Computed values

[scalar-relativistic r²SCAN] an isolated pair of neutral C and F atoms, lowest electronic state found, spin-unrestricted: net number of unpaired spins (0.25 Å apart) = 3, net number of unpaired spins (0.3 Å apart) = 3, net number of unpaired spins (0.35 Å apart) = 1, net number of unpaired spins (0.4 Å apart) = 1, net number of unpaired spins (0.45 Å apart) = 1, net number of unpaired spins (0.5 Å apart) = 1
[r²SCAN+rVV10] a free-standing (101) film of 8 cation layers cut from polar orthorhombic (Pca21) ZrO2, polar axis c, 1×2 cell, with 3 × (F⁻ added on the positive face and O replaced by F on the negative face) per 74 Å² cell (remark: not checked against measurements; includes the effect of the field from its faces' net charge): excess energy per surface area (mean of both faces, relative to the crystal and free HF and H2O at 0 K) = 0.984 J/m², energy relative to the bulk monoclinic (P21/c) phase and free HF and H2O at 0 K = 319.4 meV per cation, energy change from the bare film (per pair of charges put on the faces, taking up HF and giving off H2O, negative if favorable) = -3.577 eV
[PBE0-D3(BJ)] gas-phase reaction Si(NMe2)3(NEt2) → Si(NMe2)2(NEt2) + NMe2: Si-N distance to the leaving ligand in the reactant = 1.722 Å, total Wiberg-Mayer bond order to the leaving ligand = 0.81, relaxed force constant of the bond that breaks = 410 N/m, Bader charge on the leaving ligand in the reactant = -0.79 e, electronic dissociation energy to unrelaxed fragments = 415 kJ/mol
[r²SCAN] magnesium substituted for silicon at the (110) twin boundary in MnP-structured NiSi, 0.68 nm² per solute atom (remark: not checked against measurements; the fracture surfaces are metastable): Rice-Wang change in the work of separation per solute atom (negative if embrittling) (solute at its most stable site on either fracture surface) = -0.49 eV, change in the work of separation per area (solute at its most stable site on either fracture surface) = -0.12 J/m², free-surface segregation energy from a substitutional site in bulk NiSi (negative if bound) (solute at its most stable site on either fracture surface) = -0.89 eV
[PBE0-D3(BJ)] the gas-phase reaction Ga(OEt)3 → GaH(OEt)2 + MeCHO: magnitude of the transition state's imaginary frequency = 556 cm-1, C-H distance in the transition state (breaking bond) = 1.703 Å, Ga-O distance in the transition state (breaking bond) = 2.016 Å, Ga-H distance in the transition state (forming bond) = 1.658 Å
[optB88-vdW//rev-vdW-DF2] SiH₂Cl₂ adsorbed on the Cl-precovered (8.5 nm⁻²), Co/Si-terminated CoSi(100) surface, 1.17 nm² surface supercell (remark: the same calculation in rev-vdW-DF2 missed its lab check on clean surfaces; the surface itself rearranges; it may split as it lands; an adsorbed state may be short-lived; it binds differently on the clean surface): change in adsorption energy from the clean surface (positive if weaker) = 1.18 eV
[r²SCAN ΔSCF on r²SCAN+rVV10 geometries] clean NiAl(110), O atom (bonded to 2 Al and Ni of the surface) of reacted N2O (split into N2 (on Ni) and O (on Al and Ni)), θ = 1.08 nm⁻² (remark: its lab check passed, but had no case like this; other products may be lower): core-level O 1s binding energy (from the Fermi level, calibrated to one measured line) = 529.79 eV
[ωB97M-V/SMD//B3LYP-D4] Si–O bond-breaking reaction in aqueous HF₂⁻ etching of SiGe oxide, modeled by the SiF₃-OGe(OH)₃ cluster, 3 extra explicit H2O, [etchant] = 1 M, second alternative to the lowest path found, associative (remark: this method missed its lab check; rough, as a constrained structure stands in for a saddle): Gibbs energy barrier at 25 °C (largest rise from the reactants or any minimum reached first) = 26.7 kJ/mol
[optB88-vdW//rev-vdW-DF2] the reaction Ru(chd)(CO)3(g) → Ru(s) + chd(g) + 3 CO(g), chd: 1,3-cyclohexadiene (remark: this method missed its lab check, putting depositions too far uphill): electronic reaction energy = 2.70 eV, reaction free energy with each gas at 1 bar (200 °C) = 0.39 eV, reaction free energy with each gas at 1 bar (300 °C) = -0.05 eV, reaction free energy with each gas at 1 bar (400 °C) = -0.48 eV
[ωB97M-V//ωB97X-D3(BJ)] gaseous Ru(allyl)2(CO), name: bis(allyl)(carbonyl)ruthenium: Ru 4d share of the extra electron's orbital in the relaxed anion = 54 %, C 2p share of the extra electron's orbital in the relaxed anion = 18 %, C 2s share of the extra electron's orbital in the relaxed anion = 14 %, share of the extra electron's orbital in the relaxed anion that lies outside the free atoms' occupied shells = 10 %, root-mean-square radius of the extra electron's orbital in the relaxed anion = 1.8 Å
[GGA-PBEsol] Ag at the Σ7 (321)[-111] symmetric tilt grain boundary in bcc Mo, one solute atom per 0.93 nm² (remark: only its sign in r2SCAN was checked against measurements): Rice-Wang change in the work of separation per solute atom (negative if embrittling) (solute left where the cleavage finds it) = -0.62 eV
[RPBE on rescaled r²SCAN geometries] Cu (Fm3̄m, No. 225), cleavage along a (111) plane doped with Ni at Cu sites, Ni coverage 4.52 atoms nm⁻² or 1 per 4 primitive 1×1 cells, no net cell charge, cleavage through a 2.06 Å interlayer gap (remark: not checked against measurements): relaxed work of separation (both faces together) = 2.39 J/m²
[rev-vdW-DF2//r²SCAN+rVV10] OH-terminated amorphous SiO₂ (4.1 OH nm⁻²), (cyclopentadienyl)tris(dimethylamido)hafnium adsorbed on a full inhibitor layer of 1,3-dimethylimidazol-2-ylidene (bound by IMe + H* → C5H9N2*; 0.7 per nm²), 1.45 nm² surface unit cell (remark: not checked against measurements; one patch of a glass that a learned potential made; the slab has a lower form): molecular adsorption energy (negative if bound) = -0.54 eV
[rev-vdW-DF2] one In atom on free-standing monolayer 1H-TaS2 with O in place of one S of the upper face, where it lands from above, in a periodic sheet of 48 atoms: work function (on the atom's side) = 5.51 eV
[HSE] wurtzite AlN (P63mc), Y on Al's site next to a vacancy of Al, net spin 2 μB at charge +1 and 3 μB at charge 0, in a metastable form at charge 0 (remark: the same atoms are lower as another defect; a lower electronic state was found; such barriers missed their lab check, and real ones can be far lower): Marcus capture barrier (electron capture at charge +1) = 0.24 eV, Marcus capture barrier (hole capture at charge 0) = 0.96 eV
[LC-ωPBE-D3(BJ)/SMD//B3LYP-D4] splitting of Si(CH₃)₃–OSiH₃ (a cluster mimicking low-k organosilica) at the Si–O bond by H₂F₃⁻ under aqueous conditions, 3 extra explicit H2O, [etchant] = 1 M, direct route, no adduct (remark: this method missed its lab check): Gibbs energy barrier at 25 °C (largest rise from the reactants or any minimum reached first) = 85.5 kJ/mol, log10 of the Eyring rate per bond in s⁻¹ (25 °C, 1 mol/L of etchant) = -2.2